Computed values

| Formula | Space group | Case | Functional | Remark | Result |
|---|---|---|---|---|---|
| Ta₂Pt₃Se₈ | #55 | arsenic-for-selenium substitution (AsSe), 4g site at (0.03, 0.84, 0) | HSE06 | - | (-1/0) acceptor level above the valence band 0.47 eV; (-1/0) acceptor level below the conduction band 0.70 eV |
| K₃Ge(OH)S₃·H₂O | #2 | antimony-for-germanium substitution (SbGe) | r²SCAN with HSE06 band edges | further charges may be stable | (-1/+1) transition level above the valence band 2.30 eV; (-1/+1) transition level below the conduction band 1.97 eV |
| CdIn₄As₄S | #160 | arsenic monovacancy (VAs), Wyckoff site 3a, x = 0, y = 0, z = 0.95 | HSE06 | - | (0/+1) donor level above the valence band 0.47 eV; (0/+1) donor level below the conduction band 0.00 eV |
| clausthalite (lead selenide) | - | antisite selenium on the lead sublattice (SePb) | HSE06 | further charges may be stable | (0/+2) transition level above the valence band 0.10 eV; (0/+2) transition level below the conduction band 0.62 eV; (-2/0) transition level above the valence band 0.13 eV; (-2/0) transition level below the conduction band 0.59 eV |
| ZrOS (zirconium oxysulfide) | #198 | iron-for-zirconium substitution (FeZr) | r²SCAN with HSE06 band edges | - | (+2/+3) triple donor level above the valence band 0.07 eV |
| CuNb₁₃O₃₃ | #12 | antisite niobium on the copper sublattice (NbCu) | DD-RSH-CAM | By its imaginary polar vibration the perfect crystal would distort at 0 K, and these numbers are for the undistorted form | (+3/+4) transition level above the valence band 1.74 eV; (+3/+4) transition level below the conduction band 1.27 eV |
| MgO | Fm-3m | Cu on Mg's site | r²SCAN with HSE06 band edges | - | (+1/+2) double donor level above the valence band 0.09 eV |
| ZrMo2O8 | C2/m | Nb on Zr's site | r²SCAN+rVV10 with HSE06 band edges | - | (0/+1) donor level above the valence band 3.36 eV; (0/+1) donor level below the conduction band 0.93 eV |
| BaMgBiF | P4/nmm | F on Bi's site | r²SCAN+rVV10 with HSE06 band edges | further charges may be stable | (+1/+2) double donor level above the valence band 0.39 eV |
| wolframite-type indium vanadate | - | native oxygen interstitial (Oᵢ) | r²SCAN with HSE06 band edges | - | (+2/+3) triple donor level above the valence band 0.76 eV |
| TbPtSb | F-43m | O on Sb's site | HSE06 | further charges may be stable; 4f levels left out | (-1/0) acceptor level above the valence band 0.29 eV; (-1/0) acceptor level below the conduction band 0.52 eV |
| aktashite (Cu₆Hg₃As₄S₁₂) | - | fluorine-for-sulfur substitution (FS), Wyckoff 9b, (x, y, z) = (0.11, 0.34, 0.72) | HSE06 | - | (-1/+1) transition level above the valence band 0.45 eV; (-1/+1) transition level below the conduction band 0.79 eV |